Calculated properties

crystal	symmetry	functional	result
Y2Zn5Al3	P-4m2, #115	DFT (r2SCAN)	perceptual lightness L* 80; a* value -1; CIELAB b* 1; colour coordinate C* (CIELAB) 1
Li4CePu3S8	R-3m	DFT (r2SCAN)	average Li Bader charge 0.91 e; average Ce Bader charge 1.85 e; average Pu Bader charge 1.80 e; average S Bader charge -1.36 e
CrSe2	P63/mmc	r2SCAN+rVV10 shifted to the HSE06 gap	calculated E_onset − Eg 0.26 eV; energy at which direct absorption first reaches 10 per micrometre 0.77 eV; absorption coefficient at 589 nm from direct transitions 26 per μm; limiting efficiency of a 0.5-micrometre-thick solar cell based on the direct absorption spectrum 9.0 %
BaTa4O6	P4/mmm	DFT (r2SCAN)	elastic shear modulus 135 GPa; Young's modulus E 337 GPa; ν 0.24; density 11.1 g/cm3; bulk modulus (K) 217 GPa; universal anisotropy index A^U 0.26
Hf2ZrTaFe8	P3m1, #156	DFT (r2SCAN)	Fermi-level DOS projected onto Hf 5d orbitals (per eV per Hf atom) 0.48; Fermi-level DOS projected onto Zr 4d orbitals (per eV per Zr atom) 0.54; Fermi-level DOS projected onto Ta 5d orbitals (per eV per Ta atom) 0.85; Fermi-level DOS projected onto Fe 3d orbitals (per eV per Fe atom) 0.44
Sc4SiSe2S	P2/m, #10	DFT (r2SCAN)	R(450 nm) 30 %; R(550 nm) 38 %; R(633 nm) 34 %; R(650 nm) 34 %
FeNi4Ir	Cmmm, #65	DFT (r2SCAN)	Drude plasma energy ħΩ_p 4.72 eV; Fermi-surface rms average of vF 4.14 ×10⁵ m/s; ρ0λ product 11.0 ×10⁻¹⁶ Ω m²; smallest principal plasma frequency 4.47 eV; ωp,max 5.14 eV; ρ0λ along the best axis 9.51 ×10⁻¹⁶ Ω m²
PmTb2HoN4	P2/m, #10	DFT (r2SCAN)	splitting of the top two valence bands 0.00 eV